Computed values

When Ba$_{2}$Ca$_{4}$Sr$_{3}$Mg$_{3}$ (C2/m) is calculated with PBEsol, the bulk modulus B is 16 GPa.

We ran r2SCAN+SOC on Zr$_{5}$Ru$_{3}$ (P4/mmm) (-0.75% uniaxial strain along [110]) and found that its volume is 18.6 Å³ per atom.